## polar orthorhombic (Pca21) HfO₂ with Be on 3.12% of the cation sites and compensating vacancies on 1.56% of the O sites, (111) film, εxx = εyy = 0%, single SQS cell (Hf₃₁BeO₆₃), lowest unconstrained switching pathway found, 32 f.u. switched
DFT-r2SCAN results
remark: not checked against measurements
switching barrier Eb: 45.9 meV per formula unit

## amorphous In-Zn mixed oxide with a molar In-to-Zn ratio of 5:1, In atom (with a share of the trapped electrons; neighbours O at 2.11, 2.16, 2.34 and 2.53 Å; nearest metal In at 3.01 Å; 1.76 Å from the defect) at an O vacancy (charge 0; the missing O was bonded to 3 In; nearest metals In at 1.8 Å, In at 1.9 Å, In at 2.4 Å, Zn at 3.0 Å and In at 3.8 Å)
LAK ΔSCF on r2SCAN geometries results
remark: not checked against measurements; a learned potential made the glass
In 3d core-level shift (CLS) from the mean In binding energy in the pristine film: -0.39 eV

## dinickel silicide (Pnma), Cᵢ-V_Ni pair, Ni vacancy at Wyckoff 4c, nearest Si neighbor at 2.32 Å
LAK + defect scattering theory results
remark: not checked against measurements
Tr(Δρ0)/(3c) (c → 0): 25.2 μΩ cm per at.%

## Cu substituting for Ni at the coincidence interface of NiAl(110) with Si-terminated 3C-SiC(111), one solute atom per 1.16 nm², matched at 10:14 surface cells, rotated by 10.9°, SiC strained by 1.4% and -0.6%
DFT-r2SCAN results
remark: this method missed its lab check; an idealized interface, with no sites tried inside the SiC; includes a transfer of charge that parted faces wouldn't have
Rice-Wang embrittlement energy per solute atom, signed negative for embrittlers and positive for cohesion enhancers, solute ending up on the SiC fracture surface: 1.01 eV
solute-induced change in the work of separation per unit area, with the solute left on the SiC fracture surface: 0.14 J m⁻²

## H-terminated Si(100)-(2×1) (one H per dimer atom), C atom (in C5HCuF6O2; bonded to 3 F and C; one of 2 alike) of the adsorbed product of the step Si-H* + Cu(hfac)2 → Si-Cu(hfac)* + Hhfac, adsorbed at a surface density of 0.85 × 10¹⁴ per cm²
HSE06 ΔSCF on r2SCAN+rVV10 geometries results
remark: not checked against measurements; the product may have lower forms
C 1s CLS relative to C coordinated to 4 H in an isolated CH₄ molecule: 6.18 eV

## α-cristobalite SiO₂(101) with 4.9 Q³ silanols/nm², O atom (in C5O5W; bonded to C; 4.8 Å above the adsorbate-free surface's top heavy atom) of the adsorbed product of the step W(CO)6 → W(CO)5* + CO, adsorbed at a surface density of 0.61 × 10¹⁴ per cm²
r2SCAN+rVV10 results
remark: the product may have lower forms
O–C bond length: 1.15 Å

## ordered Hf₀.₅Zr₀.₅O₂ (Cmmm), Pt_Zr
DFT-r2SCAN results
Pt–O nearest-neighbour bond length for charge +2: 1.96 Å
displacement of Pt from the lattice site in charge state +2: 0.00 Å
Pt–O nearest-neighbour bond length for charge -4: 1.98 Å
displacement of Pt from the lattice site in charge state -4: 1.31 Å

## gaseous InF3(CO), name: carbonyltrifluoroindium
r2SCAN-D4//ωB97X-D3(BJ) results
remark: not checked against measurements
adiabatic electron affinity EA_ad (anion fragments into a weakly bound complex): 2.20 eV
anion vertical detachment energy (anion consists of loosely bound fragments): 3.65 eV

## wurtzite gallium(III) nitride, In_Ga, zero net charge
HSE06 (partly with r2SCAN force constants) + T-matrix results
remark: not checked against measurements
frequency of the lowest phonon-scattering resonance, sharp or broad, determined from scattering phase shifts: 3.9 THz

## wurtzite ZnO (P63mc), F on O's site next to a vacancy of Zn, net spin 2 μB at charge +1 and 1 μB at charge 0
HISS + one-dimensional multiphonon theory with HSE06 coupling results
remark: from an extrapolated curve; other routes probably dominate; such values missed their lab check badly, and real capture can be far faster
direct multiphonon electron capture cross-section at 300 K, charge state +1: 1.6e-20 cm²

## decomposition of surface-bound CH₃OH to surface-bound CH₃O and H on Mo(321) with 6.3 coadsorbed I atoms per nm², cell cross-section 1.11 nm^2
harmonic transition-state theory on r2SCAN+rVV10//rev-vdW-DF2 results
remark: the same calculation in rev-vdW-DF2 missed its lab check on clean surfaces' barriers; the layer rearranges into a higher form than its reference, and a lower one may exist
log₁₀ of the forward rate constant kf (s⁻¹) at 200 °C: 9.2
log₁₀ of the forward rate constant kf (s⁻¹) at 300 °C: 9.7
log₁₀ of the forward rate constant kf (s⁻¹) at 400 °C: 10.1
log10 of the reverse reaction rate per site in s⁻¹ at unit coverages and 300 °C: -2.5

## CuAl2 (I4/mcm), free-standing 3.11 nm thick (110) film, 29 atomic layers, both faces Al-terminated and cut 1.35 Å above the next Al layer, with 4.9 F atoms/nm² adsorbed in an ordered layer on the top face, 300 K, current along [001], by projection on atomic spheres
DFT-r2SCAN results
layer-resolved ballistic conductance fraction (layer 12 from the top, Al plane): 1.6 %
layer-resolved ballistic conductance fraction (layer 13 from the top, Al plane): 3.4 %
layer-resolved ballistic conductance fraction (layer 14 from the top, Al plane): 1.6 %
layer-resolved ballistic conductance fraction (layer 15 from the top, Cu plane): 8.0 %
layer-resolved ballistic conductance fraction (layer 16 from the top, Al plane): 1.7 %
layer-resolved ballistic conductance fraction (layer 17 from the top, Al plane): 3.6 %

## Mo3Si (Pm-3n), La migration by the vacancy mechanism, on Mo's site, paired with a vacancy of Mo
DFT-r2SCAN results
Bader atomic charge of lanthanum in the transition-state configuration: 0.77 e
local magnetic moment on La in the transition state: 0 μ_B
transition-state relaxation volume: 11.7 Å^3
shortest La-Mo interatomic distance at the saddle point: 2.42 Å
shortest La-Si interatomic distance at the saddle point: 2.83 Å

## SiH₂I₂ + SiCl(CH₃)₃ → SiHClI₂ + SiH(CH₃)₃ (gas-phase ligand exchange)
PW6B95-D3(BJ)//ωB97X-D3(BJ) results
remark: not checked against measurements
enthalpy of reaction at 298 K: 24.8 kJ/mol

## dimerized (100) face of Si₀.₅Ge₀.₅, each dimer carrying OH on its silicon atom and H on its germanium atom, with the OH groups zigzagging from side to side along the row, Cl atom (bonded to Al; one of 3 alike) of intact adsorbed AlCl3, adsorbed at a surface density of 0.82 × 10¹⁴ per cm²
r2SCAN ΔSCF on r2SCAN+rVV10 geometries results
remark: not checked against measurements; one random arrangement of the alloy
Cl 2p3/2 core-level shift (CLS) from the line of Cl bound to Al in gas-phase AlCl₃: -2.59 eV
initial-state component of the Cl 2p3/2 binding energy shift with respect to Cl bound to Al in gaseous AlCl₃: -1.04 eV
screening contribution to the Cl 2p3/2 binding energy shift with respect to Cl bound to Al in gaseous AlCl₃: -1.55 eV

## transition state no. 3 for aqueous Si-Ge bond cleavage of the SiGe cluster model Si(OH)₃-GeH₃ by OH⁻ together with a N(CH₃)₄⁺ ion, 3 further explicit waters, etchant at 1 mol/L, its parts already together, associative path; at this point: H transfer
ωB97M-V/SMD//B3LYP-D4 results
q_IAO(central Si): 1.91 e
leaving Ge atom charge (IAO): -0.13 e

## a-SiO₂/a-InGaZnO₄ stack, O atom (bonded to 1 Si at 1.68 Å and 2 In at 2.11 to 2.29 Å; 2.8 Å from the defect's centre; 0.3 Å into the amorphous SiO2 from the interface) at an O vacancy with added Cl (charge +1; 1.5 Å into the amorphous InGaZnO4 from the interface) in a stack
r2SCAN ΔSCF on HSE06 geometries results
remark: atoms' shifts narrowly missed their lab check; one small model of the interface; includes this model's interface dipole
O 1s core-level shift with respect to the mean binding energy in the interior of a-InGaZnO₄ without the defect: 1.90 eV

## amorphous Ga-Zn mixed oxide with a molar Ga-to-Zn ratio of 1:2, O atom (bonded to 1 Ga and 3 Zn; 2.90 Å from the defect) at an O vacancy (charge +2; the missing O was bonded to 1 Ga and 3 Zn; nearest metals Zn at 2.5 Å, Zn at 2.7 Å, Zn at 2.8 Å, Zn at 2.9 Å and Ga at 3.0 Å)
DFT-r2SCAN results
remark: not checked against measurements; a learned potential made the glass; includes a lasting rearrangement of the glass; without the cell's charged background, about 0.2 eV higher per unit of positive charge; with the core hole its sign may differ
initial-state O 1s binding energy relative to the average for oxygen in the defect-free film: 0.09 eV
initial-state O 1s core-level binding energy shift relative to the same atom in the defect-free structure: -0.05 eV

## decomposition of surface-bound RhF₆ to surface-bound RhF₅ and F on Rh(111) with 23.8 coadsorbed B atoms per nm², cell cross-section 1.01 nm^2
optB88-vdW//rev-vdW-DF2 results
remark: the same calculation in rev-vdW-DF2 missed its lab check on clean surfaces' barriers; the layer has a lower arrangement that the search missed; the surface itself rearranges; counts from the reactant's rearranged layer
TS energy vs. gas-phase reactant: -7.40 eV

## gaseous SeF, name: selenium monofluoride
binary-encounter-Bethe (BEB) theory on G0W0 levels//ωB97X-D3(BJ) results
remark: this method missed its lab check
maximum total EI cross section: 5.10 Å²

## initially bare α-Al2O3(1-102), after adsorbing 1.6 HBr per nm², reaction HBr(g) → HBr(surface, split or whole), 1.22 nm² cell
rev-vdW-DF2//r2SCAN+rVV10 results
remark: not checked against measurements
average reaction energy from zero to this coverage: -1.87 eV
mean energy change of the reaction on going from 0.8 nm⁻² to this coverage: -1.89 eV

## O-site F dopant in amorphous InGaZnO (In/Ga/Zn = 5/1/6), avg. over sites
HSE06 (relaxed in HSE06) results
remark: a learned potential made the glass; not checked against measurements; a lower hop is often missed; one hop doesn't show how mobile it is
lowest single-hop migration barrier of F, charge +1: 1.73 eV

## SiH₂Cl₂* → SiH₂Cl* + Cl* on Ni/Si-terminated NiSi(111) with 8.6 preadsorbed CO per nm², cell cross-section 1.16 nm^2
r2SCAN+rVV10//rev-vdW-DF2 results
remark: the same calculation in rev-vdW-DF2 missed its lab check on clean surfaces' barriers; the barrier may be too high, as the path starts above the reactants' lowest state; the layer rearranges into a higher form than its reference, and a lower one may exist; the clean surface's value is doubtful; it binds differently on the clean surface
ΔEa,app (covered − clean), with gas-phase reference states: 2.79 eV

## subsurface interstitial N under the Si-terminated MnP-type RhSi(011) surface, axes b < a < c, the most weakly bound atom of an adsorbed layer of 10.1 N atoms/nm² (8 per cell), with the others left on the surface, most stable site 2.15 to 4.3 Å deep
RPBE on rescaled rev-vdW-DF2 geometries results
remark: the same calculation in rev-vdW-DF2 missed its lab check on pure metals; a whole plane shifted sideways, so it may depend on the slab's size; metastable, as a structure with a displaced host atom lies lower; reference state: metastable, as a structure with a displaced host atom lies over 1 eV lower
ΔE relative to on-surface N: 1.26 eV

## unsupported 6-cation-layer (111) slab cleaved from ferroelectric o-Hf₀.₅Zr₀.₅O₂ (Pca21), polarization along c, alternating Hf and Zr planes, 1×2 surface cell, 2 × (OH⁻ on +P, H⁺ on −P), 2 Y on Hf sites and 1 O vacancy per 91 Å² cell, dopants in the surface cation layer on the +P side
one-shot HSE06 on r2SCAN+rVV10 orbitals and geometries results
remark: the same calculation in r2SCAN+rVV10 missed its lab check; includes a lasting rearrangement of the host
segregation energy ΔE_seg (zero for Y at the film centre, negative = more stable): -1.744 eV per Y

## interstitial carbon near the interface between amorphous HfO₂ and the underlying amorphous InGaZn₄O₇, 4.3 Å into the amorphous HfO2 from interface 1, bonded to 3 O at charge +4, bonded to 1 Hf + 2 O at charge +2, Fermi level at the VBM of amorphous InGaZn4O7, against graphite
DFT-r2SCAN results
remark: one site in one model; not converged with the cell's size; not checked against measurements
defect formation energy E_f for q = +2: -0.92 eV

## monoclinic zirconium dioxide, Ru_Zr, -3 charge state, S = 1/2, symmetry close to C1
r2SCAN on HSE06 geometries results
remark: this charge is never the stable one
sum of O atomic spin populations: 0.13 electrons
sum of Ru atomic spin populations: 0.91 electrons
sum of Zr atomic spin populations: -0.04 electrons

## hafnia (Pca2₁), Mg_Hf-N_O pair, charge +2, spin 1/2, on the O site with 3 Hf at a mean 2.10 Å, about C1 symmetry, nucleus: Hf with 6 O at 2.05 to 2.22 Å and 1 N at 2.31 Å, 2.31 Å from the atom with the most spin
PBEsol on HSE06 geometries results
remark: the electron may be partly the host's own; the isotropic part lacks core polarization
A_iso(¹⁷⁷Hf): -5.88 MHz
dipolar ¹⁷⁷Hf hyperfine coupling constant T (A∥ = a_iso + 2T): 1.23 MHz

## the aqueous cleavage of the Ta-O bond of TaO(OH)2-OTaO(OH)2 (a cluster model of Ta2O5) by H3PO4, no further explicit waters, etchant at 1 mol/L, a path on which the metal first binds the new group
B3LYP-D4/C-PCM results
remark: this method missed its lab check; the metal has fewer neighbors than in many solids, so may react far more easily than its film; the metal may hold too few waters; ωB97M-V's barriers on metals are below measured ones; forms with a further bridge, which can be much lower, were left out
free-energy increase ΔG at 25 °C between the two states identified by ωB97M-V as setting the barrier: 64.9 kJ/mol

## ZrO₂ (orthorhombic, Pca21, polar) with 1.56% of the anions replaced by S, zero stress, Zr₃₂O₆₃S supercell, single domain, axis 1 ∥ long axis, axis 3 ∥ P (fluorite reference)
DFT-r2SCAN results
remark: not checked against measurements
elastic constant C44: 82 GPa
elastic constant C55: 83 GPa
elastic constant C66: 118 GPa

## a-InGaZnO (In:Ga:Zn = 1:1:2), Ga atom (bonded to 4 O at 1.82 to 1.86 Å) (the highest in coupling of 3 such), defect-free, melt-quenched sample 7
LAK on r2SCAN geometries results
remark: such values missed their lab check; a learned potential made the glass
C_Q(⁷¹Ga): 20.5 MHz

## ordered Mg₀.₁₂₅Zn₀.₈₇₅Se (F-43m), Ge_Zn, ordered alloy, Wyckoff position 4b, coordinated by 4 Se at an average distance of 2.47 Å
DD-RSH-CAM results
remark: a further charge may be stable
max. stable charge state q: 2 e
q_min (lowest stable charge state): 0.00 e